Computed values

formula  space group  case  method  remark  result  measured
hexagonal wurtzite AlN containing scandium on 41.7% of cation sites, arranged as whole columns along [0001]  -  Al28Sc20N48 periodic cell, no epitaxial constraint, relaxed lattice  PBEsol  -  cell parameter a 3.317 angstrom; lattice parameter c 4.924 angstrom  -
VRh3  Pm-3m  -  r2SCAN  -  unit-cell edge length a 3.774 angstrom  a = 3.795 Å (L1_2)
polar orthorhombic (Pca21) HfO2 with Ce on 6.25% of the cation sites  -  stress-free, one quasi-random Hf30Ce2O64 cell  PBEsol  -  cell parameter a 5.247 angstrom; cell parameter b 5.045 angstrom; lattice parameter c 5.071 angstrom  -
trigonal Pd2Al3  No. 164  D513 structure  PBEsol  -  unit-cell edge length a 4.207 angstrom; c 5.151 angstrom  a = 4.227, c = 5.167 Å (δ)
perovskite (SrTiO3)_8 containing 1 substitutional Ba at Sr positions  -  sp. gr. R3m, zero applied stress, pseudo-cubic basis with c ≥ b ≥ a  r2SCAN+rVV10  not checked against measurements  lattice parameter along the a axis 3.911 angstrom; unit-cell edge length b 3.911 angstrom; c 3.911 angstrom; cell volume per formula unit 59.82 Å^3; mean interoctahedral B–X–B bond angle 176.3 °  -
B1-MgO/B1-BeO (110) superlattice  -  cation planes per layer: 2 and 1 alternating, stress: 0, space group: P21/m, axes: pseudocubic, a ≤ b  r2SCAN+rVV10  not checked against measurements  lattice parameter along the a axis 4.089 angstrom; unit-cell edge length b 4.089 angstrom; c 4.304 angstrom; cell volume per formula unit 17.94 Å^3; greatest deviation of any interaxial angle from 90° 2.5 °  -
wurtzite AlN co-doped with Zn (16.7% of cation sites) and Zr (16.7% of cation sites)  -  (0001) film, -2% biaxial strain, one Al32Zn8Zr8N48 SQS  PBEsol  not checked against measurements  cell parameter a 3.161 angstrom; lattice parameter c 5.151 angstrom  -
zinc-blende-type GaN alloyed with Zn and Ta at cation fractions of 8.33% and 4.17%, respectively  -  stress-free, Ga42Zn4Ta2N48 SQS supercell, one configuration  PBEsol  not checked against measurements  cell parameter a 4.521 angstrom  -
rutile phase of TiO2  -  (001)-oriented film at 25% of the full misfit strain on RhO2, P42/mnm symmetry, axes of the ideal rutile cell, a ≤ b  r2SCAN+rVV10  not checked against measurements  lattice parameter along the a axis 4.556 angstrom; unit-cell edge length b 4.556 angstrom; c 2.963 angstrom; cell volume per formula unit 30.75 Å^3  -
wurtzite GaN co-doped with Zn (12.5% of cation sites) and Mo (4.17% of cation sites)  -  stress-free, Ga40Zn6Mo2N48 SQS supercell, one configuration  r2SCAN+rVV10  not checked against measurements  cell parameter a 3.200 angstrom; lattice parameter c 5.192 angstrom  -
ZB AlN:Zn (Zn on 18.8% of cation sites, compensating V_N on 6.25% of N sites)  -  stress-free, Al39Zn9N45 SQS supercell, one configuration  LDA  not checked against measurements  cell parameter a 4.402 angstrom  -
wz-AlN with a cation-site Sc concentration of 27.1%  -  (0001) film, 0% biaxial strain, one Al35Sc13N48 SQS  r2SCAN+rVV10  not checked against measurements  cell parameter a 3.229 angstrom; lattice parameter c 5.007 angstrom  -
zinc blende Al0.75Sc0.25N with Be on 18.8% of the cation sites and compensating vacancies on 6.25% of the N sites  -  stress-free, one quasi-random Al27Sc12Be9N45 cell  PBEsol  not checked against measurements  cell parameter a 4.406 angstrom  -
sphalerite-type GaN with 4.17% Be occupancy of the cation sites and 4.17% O occupancy of the anion sites  -  stress-free, Ga46Be2N46O2 SQS supercell, one configuration  LDA  not checked against measurements  cell parameter a 4.437 angstrom  -
monoclinic NbRh  No. 10  -  r2SCAN  the lattice has imaginary phonons at 295 K in one or more functionals  unit-cell edge length a 4.867 angstrom; cell parameter along the b axis 2.8379 angstrom; c 7.0245 angstrom  -
wz-GaN with a cation-site Dy concentration of 4.17%  -  stress-free, Ga46Dy2N48 SQS supercell, one configuration  HSE06  not checked against measurements  cell parameter a 3.211 angstrom; lattice parameter c 5.204 angstrom  -
nonpolar layered hexagonal GaN with its layers kept flat and 33.3% of its cation sites taken by Sc in unbroken chains along c  -  Ga32Sc16N48 periodic cell, no epitaxial constraint, relaxed lattice  r2SCAN+rVV10  -  cell parameter a 3.452 angstrom; lattice parameter c 4.536 angstrom  -
beryllium- and oxygen-doped cubic rocksalt AlN (4.17% of cation sites and 4.17% of anion sites, respectively)  -  stress-free, Al46Be2N46O2 SQS supercell, one configuration  r2SCAN+rVV10  not checked against measurements  cell parameter a 4.027 angstrom  -
rock-salt MgO  -  (001) film at 0% biaxial strain, space group Fm-3m, pseudocubic axes a ≤ b  PBEsol  not checked against measurements  lattice parameter along the a axis 4.211 angstrom; unit-cell edge length b 4.211 angstrom; c 4.211 angstrom; cell volume per formula unit 18.66 Å^3  -
rutile TiO2 with 2 Zn for Ti and 2 O vacancies in 8 formula units  -  lowest arrangement found, stress-free, space group P1, the ideal rutile cell's axes a ≤ b  r2SCAN+rVV10  not checked against measurements; the rutile cell is probably only metastable  lattice parameter along the a axis 4.577 angstrom; unit-cell edge length b 4.636 angstrom; c 3.022 angstrom; cell volume per formula unit 32.04 Å^3; greatest deviation of any interaxial angle from 90° 1.1 °  -
B1-MgO/B1-CaO (110) superlattice  -  3 and 1 cation planes in turn, stress-free, space group Pmmm, pseudocubic axes a ≤ b  r2SCAN+rVV10  not checked against measurements  lattice parameter along the a axis 4.343 angstrom; unit-cell edge length b 4.343 angstrom; c 4.407 angstrom; cell volume per formula unit 20.78 Å^3; greatest deviation of any interaxial angle from 90° 0.6 °  -
cubic RhTe2 (rhodium ditelluride)  No. 205  -  r2SCAN  -  unit-cell edge length a 6.502 angstrom  a = 6.443 Å (pyrite, polycrystal)
layered hexagonal Al0.67Sc0.33N co-doped with 8.33 cat% Mg and 8.33 cat% Ti, held flat  -  stress-free, Al24Sc16Ti4Mg4N48 SQS supercell, one configuration  PBEsol  not checked against measurements  cell parameter a 3.469 angstrom; lattice parameter c 4.295 angstrom  -
In,Nb-codoped polar orthorhombic Hf0.5Zr0.5O2 (Pca2₁) with 12.5% In and 12.5% Nb on the cation sites  -  stress-free, Hf12Zr12In4Nb4O64 SQS supercell, one configuration  r2SCAN  not checked against measurements  cell parameter a 5.278 angstrom; cell parameter b 5.036 angstrom; lattice parameter c 5.079 angstrom  -